formula & method & remark & result \\
\hline
junction between β-In0.5Al1.5O3 and β-Ga1.25Al0.75O3 grown on β-Ga2O3(−201) & a dielectric-dependent hybrid+SOC & this method failed a lab check: barrier for holes & VBM of β-In0.5Al1.5O3 relative to β-Ga1.25Al0.75O3 0.041 eV \\
junction between β-Ga2O3 and β-Ga0.5Al1.5O3 grown on β-AlGaO3(010) & a dielectric-dependent hybrid+SOC & this method failed a lab check: barrier for holes & VBM of β-Ga2O3 relative to β-Ga0.5Al1.5O3 0.145 eV \\
K0.5Ag0.5Ta0.75Nb0.25O3/Ba0.5Pb0.5TiO3 on SrTiO3(001) & a dielectric-dependent hybrid+SOC & - & VBM of K0.5Ag0.5Ta0.75Nb0.25O3 relative to Ba0.5Pb0.5TiO3 -0.734 eV; computed bandgap of K0.5Ag0.5Ta0.75Nb0.25O3 3.162 eV; computed bandgap of Ba0.5Pb0.5TiO3 2.465 eV \\
Ca0.5Pb0.5TiO3/YScO3 on KTaO3(001) & a dielectric-dependent hybrid+SOC & - & VBM of Ca0.5Pb0.5TiO3 relative to YScO3 1.270 eV; computed bandgap of Ca0.5Pb0.5TiO3 2.352 eV; computed bandgap of YScO3 6.529 eV \\
junction between SrSnO3 and BaGe0.75Ti0.25O3 grown on BaGe0.75Ti0.25O3(001) & a dielectric-dependent hybrid+SOC & - & VBM of SrSnO3 relative to BaGe0.75Ti0.25O3 -0.869 eV; computed bandgap of SrSnO3 4.619 eV; computed bandgap of BaGe0.75Ti0.25O3 3.231 eV \\
junction between MgS and Al0.5In0.5P grown on GaAs(110) & HSE06+SOC & - & VBM of MgS relative to Al0.5In0.5P -1.997 eV; computed bandgap of MgS 4.532 eV; computed bandgap of Al0.5In0.5P 2.168 eV \\
junction between In0.0625Al0.9375As0.6875Sb0.3125 and Hg0.0625Zn0.9375S0.125Te0.875 grown on CdS0.625Se0.375(110) & HSE06+SOC & - & VBM of In0.0625Al0.9375As0.6875Sb0.3125 relative to Hg0.0625Zn0.9375S0.125Te0.875 0.044 eV; computed bandgap of In0.0625Al0.9375As0.6875Sb0.3125 1.549 eV; computed bandgap of Hg0.0625Zn0.9375S0.125Te0.875 1.706 eV \\
Ge/In0.625Ga0.375P on Ge(110) & HSE06+SOC & - & VBM of Ge relative to In0.625Ga0.375P 0.918 eV; computed bandgap of Ge 0.716 eV; computed bandgap of In0.625Ga0.375P 1.761 eV \\